First-principles data

With HSE, we obtain for AgTiSnS4 in #74 a computed band gap of 0.00 eV. With GGA-PBEsol, we obtain for Au5In in P-62m a formation energy of -0.11 eV per atom. With GGA-PBEsol, we obtain for Ag2InGaS4 in #121 an onset of strong absorption (10 per μm) of 1.918 eV, a reflectance at 589 nm of 24.37 %, a refractive index at 589 nm of 2.845, an extinction coefficient at 589 nm of 0.514, a refractive index at 193 nm of 2.259 and an extinction coefficient at 193 nm of 1.819. Calculations on VAl4 in #229 with LDA yield a spin polarisation near the Fermi level of -52.53 % and a largest spin moment on one atom of 0.521 μB. Calculations on Ta4FeCu3 in #123 with r²SCAN yield an elastic constant C33 of 256.2 GPa, an elastic constant C44 of 91.51 GPa, a Poisson's ratio (Hill average) of 0.389, a longitudinal speed of sound in a polycrystal of 4.390 km/s, a transverse speed of sound in a polycrystal of 1.869 km/s and an elastic Debye temperature of 257.3 K. Calculations on MnGeO2 in #36 (+2% biaxial strain parallel to (010)) with mBJ yield a largest spin moment on one atom of 4.365 μB. With rev-vdW-DF2, we obtain for Ga3AlSe2S2 in #156 a volume of 23.3 Å³ per atom. With GGA-PBEsol, we obtain for MnPd6In in #65 a formation energy of -0.32 eV per atom.